Q: What does hybrid DFT (HSE06) give for the Mg4Pd3Au(11-20) surface (R-3m, No. 166) (4.5-Å-thick slab) (remark: doubtful: it includes the strain energy of another functional's geometry)?
A: The surface energy γ is 1.03 J m-2.

Q: What does DFT (PBEsol) give for the IrNiSi(100) surface (P4/nmm, No. 129) (12.2-Å-thick slab)?
A: The surface energy γ is 2.37 J m-2.

Task: estimate the PET-OMat-S (machine-learned potential) result for the Ti4NiZn(110) surface (P4/mmm, No. 123) (4.2-Å-thick slab).
Answer: surface energy γ 1.69 J m-2

Q: What does PET-OMat-S (machine-learned potential) give for the PdAu2Al6(100) surface (Immm, No. 71) (6.3-Å-thick slab)?
A: The surface energy γ is 1.13 J m-2.